Simulation summary

## Si (elemental silicon), Mo_i center, charge +1, spin 1/2, about C3v symmetry, nucleus: Si with 4 Si at 2.34 to 2.39 Å and 1 Mo at 2.49 Å, 2.49 Å from the atom with the most spin
r²SCAN on HSE06 geometries results
remark: sensitive to the k-mesh
∫(ρ↑ − ρ↓) dV over the atom's Voronoi cell: -0.001 electrons

## 4H-carborundum, C_i center, 4H polytype, charge +1, spin 1/2, about C1 symmetry, nucleus: Si with 4 C at 1.82 to 1.87 Å, 1.82 Å from the atom with the most spin
HSE06 hybrid DFT results
∫(ρ↑ − ρ↓) dV over the atom's Voronoi cell: 0.023 electrons
s-projected spin magnetization within the atom's PAW sphere: 0.003 electrons
l = 1 component of the spin population in the atom's PAW sphere: 0.005 electrons
integrated d spin density inside the atomic PAW sphere: 0.009 electrons

## monoclinic hafnium dioxide [P21/c], Ni_Hf center, charge 0, spin 1, about C1 symmetry, nucleus: Hf with 7 O at 2.04 to 2.25 Å, 3.82 Å from the atom with the most spin
DD-PBE0 on HSE06 geometries results
remark: the ground state is unsure
∫(ρ↑ − ρ↓) dV over the atom's Voronoi cell: -0.011 electrons

## β-Si3N4 [P63/m], Cr on Si's site, charge +1, spin 1/2, about Cs symmetry, nucleus: Si with 4 N at 1.72 to 1.76 Å, 3.11 Å from the atom with the most spin, mean of 2 alike
PBEsol on HSE06 geometries results
∫(ρ↑ − ρ↓) dV over the atom's Voronoi cell: 0.004 electrons

## quartz (silicon dioxide) [P3221], P_Si-F_i complex, charge +1, spin 1/2, about C1 symmetry, nucleus: F with 1 Si at 1.64 Å, part of the defect, 3.49 Å from the atom with the most spin
PBEsol on HSE06 geometries results
remark: HSE06, which gave the structure, may spread the hole too far
∫(ρ↑ − ρ↓) dV over the atom's Voronoi cell: 0.022 electrons